Within DFT-HSE06, C₂Mg₂NbZr₃ (space group P3̄m1) (P3m1-type order, 0% pairs of dissimilar atoms) (remark: doubtful: it includes the strain energy of another functional's geometry) is found to have a ΔE relative to the P3m1 ordered structure (17% unlike pairs) of -1.488 meV atom⁻¹.